hydrogen-passivated Si(111) surface with one H per outermost Si atom, surface Si atom (bonded to 3 Si, and to Br of the adsorbate; 0.1 Å below the adsorbate-free surface's top heavy atom) beside reacted Br2 (split into 2 × Br (on Si)), θ = 0.87 nm⁻² / r2SCAN+rVV10 (remark: other products may be lower) / shortest Si–Si bond length: 2.33 Å / longest Si–Si bond length: 2.34 Å / Si(surface)-Br(adsorbate) bond distance: 2.25 Å